{"formula": "OH-terminated α-cristobalite SiO2(101) with 4.9 single Si-OH groups per nm²", "case": "band of the antisymmetric N-C stretch of CH3 bonded to N (2 modes per cell) at the reacting site after the step Hf-O-H* + Hf(NMe2)4 → Hf-O-Hf(NMe2)3* + HNMe2 (earlier: HfCl4 binds at O-H and loses Cl as HCl, then H2O replaces the grafted group's Cl with OH, releasing HCl (three times)), 1.6 nm² supercell", "xc": "rev-vdW-DF2", "remark": "the product may have lower forms", "bond length averaged over the stretching bonds [Å]": 1.454}